{"compound": "TaAg2KSe4", "space_group": "Ama2, #40", "method": "r²SCAN+rVV10", "magnetization M [μB per atom]": 0.00}
{"compound": "Th2Se5", "space_group": "Pbcn", "system": "Cr on Th's site", "method": "the study of a defect (r²SCAN, against HSE06's band edges)", "defect formation energy (DFE) with EF at the center of the band gap, under defect-favoring growth conditions [eV]": 1.44}
{"compound": "GeSb3Se6", "space_group": "R3, #146", "system": "(11-23) surface", "method": "DFT-r2SCAN", "surface energy [J/m2]": 0.11}
{"compound": "Zn5Te4Se", "space_group": "P3m1", "method": "r²SCAN+rVV10", "calculated lowest direct bandgap [eV]": 1.03}
{"compound": "Cd2SeS", "space_group": "P3m1, #156", "method": "DFT-r2SCAN", "V/N [Å3/atom]": 27.0}
{"compound": "GaCe3N", "space_group": "Pm-3m, #221", "method": "DFT-r2SCAN", "specific surface energy of the easiest face in its most favourable termination [J/m2]": 0.70, "work function of the most stable termination of the lowest-energy surface [eV]": 2.36}
{"compound": "stannite-type InZn2CuSe4", "method": "r²SCAN+rVV10", "degree of elongation of the equilibrium particle shape": 1.03, "equilibrium crystal shape (ECS) flatness": 1, "surface area fraction of the dominant form on the equilibrium crystal shape [%]": 56, "mean surface energy of the equilibrium morphology [J/m2]": 0.58, "E_form (5 nm NP) [eV atom⁻¹]": -0.568, "particle sphericity from the Wulff construction": 0.92}
{"compound": "AlGd3O", "space_group": "Pm-3m, #221", "method": "DFT-r2SCAN", "degree of elongation of the equilibrium particle shape": 1, "equilibrium crystal shape (ECS) flatness": 1, "surface area fraction of the dominant form on the equilibrium crystal shape [%]": 40, "mean surface energy of the equilibrium morphology [J/m2]": 1.119, "E_form (5 nm NP) [eV atom⁻¹]": -1.235, "particle sphericity from the Wulff construction": 0.95}
{"compound": "Al4CoNd", "space_group": "Pmma, #51", "method": "DFT-r2SCAN", "V/N [Å3/atom]": 17.5}
{"compound": "magnesium selenate", "space_group": "Cmcm, #63", "method": "DFT-r2SCAN", "electron band mass [m_0]": 0.55}
{"compound": "alpha-ZnP2O6", "space_group": "C2/c", "method": "DFT-r2SCAN", "depth of the in-gap state of the self-trapped hole [eV]": 2.40, "self-trapped hole (STH) binding energy [eV]": 0.80}
{"compound": "AgAuTe", "space_group": "C2/m", "method": "DFT-r2SCAN", "E_f [eV atom⁻¹]": -0.10}
{"compound": "Fe13Ge2", "space_group": "P-1, #2", "method": "DFT-r2SCAN", "magnetization M [μB per atom]": 2.23}
{"compound": "Cu2GeTeSe2", "space_group": "Imm2, #44", "method": "DFT-r2SCAN", "E_f [eV atom⁻¹]": -0.23}
{"compound": "SrIn2Bi2", "space_group": "P63/mmc", "method": "DFT-r2SCAN", "calculated energy gap [eV]": 0.00}
{"compound": "PdNa2S2", "space_group": "Cmc2_1, #36", "method": "DFT-HSE06", "calculated lowest direct bandgap [eV]": 2.60, "calculated energy gap including spin-orbit interaction [eV]": 2.03}